At the r²SCAN+U level, KLiMn2Si4O12 (C2/m) shows an average K Bader charge of 0.91 e, an average Li Bader charge of 0.91 e, an average Mn Bader charge of 1.81 e, an average Si Bader charge of 3.34 e and an average O Bader charge of -1.57 e. According to r²SCAN, Sc<sub>2</sub>Se<sub>3</sub> (P-1, triclinic) has a r2SCAN-calculated gap in the absence of spin-orbit effects of 1.15 eV. In experiments on Sc2Se3 (Fddd), the band gap is 2.13 eV. According to r²SCAN+U, AgMoF<sub>6</sub> (P-1, triclinic) has a μ_0M_s of 0.094 T. According to r²SCAN, KTbCr<sub>2</sub>O<sub>8</sub> (P2<sub>1</sub>2<sub>1</sub>2<sub>1</sub>, orthorhombic) has an elastic constant C<sub>11</sub> of 56.9 GPa, an elastic constant C<sub>12</sub> of 21.0 GPa, an elastic constant C<sub>13</sub> of 20.0 GPa, an elastic constant C<sub>22</sub> of 54.3 GPa, an elastic constant C<sub>23</sub> of 28.3 GPa and an elastic constant C<sub>33</sub> of 79.9 GPa. According to r²SCAN, Zr4Cr (I4/m) has a Bader volume averaged over Zr sites of 21.4 Å3 and a Bader volume averaged over Cr sites of 22.9 Å3. According to r²SCAN, CaLaIrGa (Amm2) has a V/N of 24.9 Å^3/atom. At the r²SCAN level, LaPt<sub>6</sub>Ga<sub>4</sub> (P-6m2, hexagonal) shows an interband contribution to ε<sub>2</sub> at 0.5 eV of 46, an interband contribution to ε<sub>2</sub> at 0.75 eV of 23, an interband contribution to ε<sub>2</sub> at 1 eV of 29, an interband contribution to ε<sub>2</sub> at 1.25 eV of 25, an interband contribution to ε<sub>2</sub> at 1.5 eV of 27 and an interband contribution to ε<sub>2</sub> at 2 eV of 21. At the r²SCAN level, HfIr2Pd (P4/mmm) shows a formation energy of -0.77 eV per atom. At the HSE level, ZnTiO<sub>3</sub> (R-3c, rhombohedral) shows a calculated E<sub>g</sub>^dir of 4.07 eV and a calculated band gap with SOC of 4.01 eV. Experimentally, ZnTiO3 (R-3) has a band gap of 3.1 eV. According to r²SCAN, SrPd<sub>2</sub>InSn (P4/nmm, tetragonal) has a 5s-projected electron count per Sn site in the occupied bands of 1.5, a centre of gravity of the occupied Sn 5s states with respect to the Fermi energy of -7.63 eV, a 5p-projected electron count per Sn site in the occupied bands of 3.0 and a centre of gravity of the occupied Sn 5p states with respect to the Fermi energy of -2.75 eV. At the r²SCAN level, HfRhGe2 (Pbam) shows a real part of the relative permittivity at 633 nm of 7.8 and an imaginary part of the dielectric constant at a wavelength of 633 nm of 19. According to r²SCAN, Sc<sub>2</sub>Au<sub>4</sub>Zn<sub>3</sub> (C2/m, monoclinic) has a real part of the relative permittivity at 633 nm of -8.0 and an imaginary part of the dielectric constant at a wavelength of 633 nm of 14.